DFT-HSE06 gives Li2AcBS4 in I-42m a volume of 18.8 Å³/atom.
HSE06+D3 gives HfZrPt2S8 in P2/m a volume of 20.9 Å³/atom.